Simulation summary

At the DFT-PBE level, Al2Ni9Er in P4/mmm, tetragonal shows a ΔHf of -0.4 eV atom⁻¹. At the SevenNet-0 (machine-learned potential) level, Cu3AgO8 in Amm2, orthorhombic (remark: doubtful: it includes the strain energy of another functional's geometry) shows a ΔHf of 0.1 eV atom⁻¹. As measured, NbN (phase not stated) has a formation enthalpy of -59 kcal/mol, or -1.28 eV/atom (298 K). At the SevenNet-0 (machine-learned potential) level, NbN (niobium nitride) in Fm-3m, cubic shows a ΔHf of -0.9 eV atom⁻¹. According to DFT (LDA), NiCoGeSi in P21, monoclinic (remark: doubtful: it includes the strain energy of another functional's geometry) has a ΔHf of -0.3 eV atom⁻¹. According to PBE+U, VZrO4 in Pnna, orthorhombic has a ΔHf of -3.2 eV atom⁻¹. In experiments on Mg3Sb2 (P-3m1), the formation enthalpy is -71.7 kcal/mol (298 K). At the SevenNet-l3i5 (machine-learned potential) level, Mg3Sb2 (magnesium antimonide) in Pn-3m, cubic shows a ΔHf of -0.3 eV atom⁻¹. According to PET-OMAD-S (machine-learned potential), B7N6P in I-4m2 has a ΔHf of -1.0 eV atom⁻¹. At the MACE-MPA-0 (machine-learned potential) level, Mo2Si3C5 in P3m1, trigonal shows a ΔHf of 0.1 eV atom⁻¹.